{"compound": "hexagonal RbYO₂", "space_group": "P6₃/mmc, hexagonal", "method": "r2SCAN", "ΔH_f [eV per atom]": -2.96}
{"compound": "orthorhombic cerium(IV) silicate", "space_group": "Cmcm, orthorhombic", "method": "HSE06", "calculated min. direct gap [eV]": 2.83}
{"compound": "Zr5Ga3H", "space_group": "P63/mcm", "method": "r2SCAN", "net magnetic moment μ [μ_B/atom]": 0.00}
{"compound": "rhombohedral Sc₂CuZn₃", "space_group": "R3̄m, rhombohedral", "method": "r2SCAN", "volume per atom [Å³/atom]": 16.1}
{"compound": "orthorhombic AgSr₂BiS₄", "space_group": "Cmmm, orthorhombic", "method": "r2SCAN", "electronic part of the relative permittivity (ε_el)": 8.11, "wavenumber of the softest optical phonon [cm⁻¹]": -72, "highest optical phonon frequency for q → 0 including the nonanalytic term [cm⁻¹]": 280}
{"compound": "trigonal PbAs₂O₆", "space_group": "P3̄1m, trigonal", "method": "r2SCAN", "ε_∞ (r2SCAN)": 4.12}
{"compound": "orthorhombic LaBi₃S₆", "space_group": "Pmn2₁, orthorhombic", "method": "r2SCAN", "electronic part of the relative permittivity (ε_el)": 10.59}
{"compound": "monoclinic Zn₂(SO₄)S", "space_group": "Cc, monoclinic", "method": "r2SCAN", "volume per atom [Å³/atom]": 14.9}
{"compound": "rhombohedral LiYO₂", "space_group": "R3̄m, rhombohedral", "method": "r2SCAN", "net magnetic moment μ [μ_B/atom]": 0.00}
{"compound": "monoclinic strontium disulfide", "space_group": "C2/c, monoclinic", "method": "r2SCAN", "r2SCAN (∂p/∂T)_V at room temperature [MPa/K]": 2.06, "(∂T/∂P)_S at room temperature (r2SCAN) [K/GPa]": 9.7}
{"compound": "trigonal BiGeSbO₆", "space_group": "P312, trigonal", "method": "r2SCAN", "average electron effective mass [m₀]": 0.44}
{"compound": "monoclinic Tl₂Mn₂ThSe₅", "space_group": "C2/m, monoclinic", "method": "r2SCAN", "lightest principal electron mass [m₀]": 2.41, "m*_e along the heaviest axis [m₀]": 10.78, "m*_DOS,e [m₀]": 4.18, "splitting between the lowest and next conduction bands at the conduction band minimum [eV]": 0.23, "minimum energy separation to the next conduction band for states near the CBM [eV]": 0.03, "hole effective mass in the lightest direction [m₀]": 0.43}